Simulation summary

When Zr₃Ga intermetallic in Pm-3m is calculated with DFT-r2SCAN, the mass per unit volume is 6.96 g/cm^3, the energy above the convex hull of competing phases is 47 meV per atom, the cohesive energy is 5.33 eV atom⁻¹ and the N(EF) is 0.64 per eV per atom.
We ran r2SCAN+rVV10 on the cesium telluride Cs₂Te in Fm-3m and found that its mass per unit volume is 3.76 g/cm^3 and its cohesive energy is 2.59 eV atom⁻¹. Experiment gives Cs2Te (Pnma) a density of 4.3 g/cm³ (pycnometric).